TlAuCl5 (P-1), 197Au Mössbauer effect
functional: r2SCAN+rVV10
nuclear quadrupole splitting of Au: 0.55 mm/s
main component V_zz of the EFG tensor at Au: 5.13 ×10²¹ V/m²
EFG asymmetry parameter η at the Au site: 0.30

YZrRhIr (P4mm), 193Ir Mössbauer spectrum
functional: DFT-r2SCAN
nuclear quadrupole splitting of Ir: -0.31 mm/s
main component V_zz of the EFG tensor at Ir: -2.02 ×10²¹ V/m²
EFG asymmetry parameter η at the Ir site: 0.00

FePd9Au2 (P4/mmm), 197Au Mössbauer effect
functional: DFT-r2SCAN
nuclear quadrupole splitting of Au: 0.18 mm/s
main component V_zz of the EFG tensor at Au: 1.69 ×10²¹ V/m²
EFG asymmetry parameter η at the Au site: 0.00

Y2NiIrZn (Imm2), 193Ir Mössbauer spectrum
functional: DFT-r2SCAN
nuclear quadrupole splitting of Ir: -4.89 mm/s
main component V_zz of the EFG tensor at Ir: -28.1 ×10²¹ V/m²
EFG asymmetry parameter η at the Ir site: 0.90

BaMg4AuZn2 (R-3m), 197Au Mössbauer effect
functional: DFT-r2SCAN
nuclear quadrupole splitting of Au: 0.92 mm/s
main component V_zz of the EFG tensor at Au: 8.68 ×10²¹ V/m²
EFG asymmetry parameter η at the Au site: 0.00

Mg8IrSn2 (Immm), 193Ir Mössbauer effect
functional: DFT-r2SCAN
nuclear quadrupole splitting of Ir: -2.26 mm/s
main component V_zz of the EFG tensor at Ir: -14.5 ×10²¹ V/m²
EFG asymmetry parameter η at the Ir site: 0.23

Mg4Pd3Au2 (C2/m), 197Au Mössbauer spectrum
functional: DFT-r2SCAN
nuclear quadrupole splitting of Au: 1.50 mm/s
main component V_zz of the EFG tensor at Au: 13.5 ×10²¹ V/m²
EFG asymmetry parameter η at the Au site: 0.53

Ca4AuBi2 (R-3m), 197Au Mössbauer spectrum
functional: r2SCAN+rVV10
nuclear quadrupole splitting of Au: 0.02 mm/s

Au4Sn3 (I-43d), 197Au Mössbauer effect
functional: DFT-r2SCAN
nuclear quadrupole splitting of Au: 0.50 mm/s
main component V_zz of the EFG tensor at Au: 4.67 ×10²¹ V/m²
EFG asymmetry parameter η at the Au site: 0.00

Mg2IrGa3 (P63/mmc), 193Ir Mössbauer effect
functional: DFT-r2SCAN
nuclear quadrupole splitting of Ir: -1.76 mm/s
main component V_zz of the EFG tensor at Ir: -11.4 ×10²¹ V/m²
EFG asymmetry parameter η at the Ir site: 0.00

KIrF5 (C2/c), 193Ir Mössbauer spectrum
functional: DFT-r2SCAN
nuclear quadrupole splitting of Ir: -1.95 mm/s
main component V_zz of the EFG tensor at Ir: -12.6 ×10²¹ V/m²
EFG asymmetry parameter η at the Ir site: 0.22

Sc2HfIr2 (P-3m1), 193Ir Mössbauer spectrum
functional: DFT-r2SCAN
nuclear quadrupole splitting of Ir: -1.37 mm/s
main component V_zz of the EFG tensor at Ir: -8.91 ×10²¹ V/m²
EFG asymmetry parameter η at the Ir site: 0.00

Ba4RhAu (C2/c), 197Au Mössbauer effect
functional: r2SCAN+rVV10
nuclear quadrupole splitting of Au: 0.82 mm/s
main component V_zz of the EFG tensor at Au: 7.54 ×10²¹ V/m²
EFG asymmetry parameter η at the Au site: 0.38

Ba5IrBi2 (Pnma), 193Ir Mössbauer effect
functional: r2SCAN+rVV10
nuclear quadrupole splitting of Ir: -4.47 mm/s
main component V_zz of the EFG tensor at Ir: -29.0 ×10²¹ V/m²
EFG asymmetry parameter η at the Ir site: 0.02

Pd6AuAl2 (Fmmm), 197Au Mössbauer effect
functional: DFT-r2SCAN
nuclear quadrupole splitting of Au: -0.50 mm/s
main component V_zz of the EFG tensor at Au: -4.59 ×10²¹ V/m²
EFG asymmetry parameter η at the Au site: 0.37

HfZrIr4Zn2 (P4/mmm), 193Ir Mössbauer spectrum
functional: DFT-r2SCAN
nuclear quadrupole splitting of Ir: 0.16 mm/s
main component V_zz of the EFG tensor at Ir: 0.96 ×10²¹ V/m²
EFG asymmetry parameter η at the Ir site: 0.70

AuSn4SeS2 (P2/m), 197Au Mössbauer effect
functional: DFT-r2SCAN
nuclear quadrupole splitting of Au: -1.66 mm/s
main component V_zz of the EFG tensor at Au: -15.0 ×10²¹ V/m²
EFG asymmetry parameter η at the Au site: 0.51

VPd2Au2 (I4/mmm), 197Au Mössbauer effect
functional: DFT-r2SCAN
nuclear quadrupole splitting of Au: 0.28 mm/s
main component V_zz of the EFG tensor at Au: 2.58 ×10²¹ V/m²
EFG asymmetry parameter η at the Au site: 0.20

Tl2BiAuCl6 (P1), 197Au Mössbauer effect
functional: r2SCAN+rVV10
nuclear quadrupole splitting of Au: -3.66 mm/s
main component V_zz of the EFG tensor at Au: -34.2 ×10²¹ V/m²
EFG asymmetry parameter η at the Au site: 0.20

Sr6IrZn2 (P21/c), 193Ir Mössbauer effect
functional: DFT-r2SCAN
nuclear quadrupole splitting of Ir: 0.56 mm/s
main component V_zz of the EFG tensor at Ir: 3.47 ×10²¹ V/m²
EFG asymmetry parameter η at the Ir site: 0.51

KAuTe3 (C2/c), 197Au Mössbauer effect
functional: r2SCAN+rVV10
nuclear quadrupole splitting of Au: -4.62 mm/s
main component V_zz of the EFG tensor at Au: -43.5 ×10²¹ V/m²
EFG asymmetry parameter η at the Au site: 0.04

6H-perovskite Ba3SmIr2O9, 193Ir Mössbauer effect
functional: DFT-r2SCAN
nuclear quadrupole splitting of Ir: 4.87 mm/s
main component V_zz of the EFG tensor at Ir: 31.6 ×10²¹ V/m²
EFG asymmetry parameter η at the Ir site: 0.00

NaCeAu2P2 (P-3m1), 197Au Mössbauer effect
functional: DFT-r2SCAN
nuclear quadrupole splitting of Au: 5.41 mm/s
main component V_zz of the EFG tensor at Au: 51.0 ×10²¹ V/m²
EFG asymmetry parameter η at the Au site: 0.00

MoNi2Ir (Pnma), 193Ir Mössbauer spectrum
functional: DFT-r2SCAN
nuclear quadrupole splitting of Ir: -0.90 mm/s
main component V_zz of the EFG tensor at Ir: -5.41 ×10²¹ V/m²
EFG asymmetry parameter η at the Ir site: 0.69